Computed values

[HSE06-D3(BJ)//r²SCAN+rVV10 with a CCSD(T) cluster correction] (101) face of α-cristobalite (SiO2) bearing 4.9 single silanols (≡Si–OH) per square nanometre, reaction O-H* + SiCl4 + MeNH2 → O-SiCl3* + MeNH2·HCl (first ligand exchange), simulation box cross-sectional area: 1.63 nm2 (remark: not checked against measurements): co-adsorption energy of both molecules before reaction (negative if bound) = -1.38 eV, reaction energy (from the separated reactants to the separated products) = -0.92 eV, reaction energy (from the separated reactants to the adsorbed products, before desorption) = -2.55 eV, desorption energy of the gaseous product = 1.63 eV